{"formula": "SnIn", "sg": "P6₃/mmc, hexagonal", "case": "(112̄0) in-plane biaxial strain of -1%", "xc": "GGA-PBEsol", "computed band gap [eV]": 0.00, "expt.": "unstrained SnIn (phase not stated): band gap = 0 eV (a metal, no gap)"}
{"formula": "SnS", "case": "two-dimensional (2D) nanosheet", "xc": "GGA-PBEsol", "remark": "doubtful", "computed smallest direct gap [eV]": 1.273}
{"formula": "Ti2NbCN2", "sg": "Amm2", "case": "+0.5% biaxial strain in the (100) plane", "xc": "GGA-PBEsol", "density of states within about 0.4 eV of the Fermi level [states/eV per atom]": 0.373, "energy relative to the unstrained cell [meV/atom]": 1.044, "mean in-plane stress, positive in tension [GPa]": 3.651}
{"formula": "Al₃TaLaSr₃O₁₂", "sg": "Amm2, orthorhombic", "xc": "GGA-PBEsol", "longest distance from O to its first shell of neighbours [Å]": 1.969}
{"formula": "Pb2MgSeTe2", "sg": "I4mm", "xc": "r2SCAN meta-GGA", "mean electron effective mass [electron masses]": 0.18}
{"formula": "Cu", "sg": "Fd3̄m, cubic", "xc": "DFT-LDA", "remark": "doubtful: it includes the strain energy of another functional's geometry", "energy relative to the hcp structure [meV/atom]": 183.7}
{"formula": "SnHfSi₂O₈", "sg": "Pmmm, orthorhombic", "xc": "MACE-MPA-0 (machine-learned potential)", "remark": "without LO-TO splitting", "highest zone-center phonon frequency [cm⁻¹]": 894}
{"formula": "In2GaAlO6", "sg": "R3", "xc": "GGA-PBEsol", "computed smallest direct gap [eV]": 2.264}